Simulation summary

(2 3 1)-plane anti-phase boundary produced by a 1/2[1 -1 1] translation in ScAl (structure type CsCl); DFT-r2SCAN (remark: not checked against measurements); antiphase boundary energy 0.391 J/m²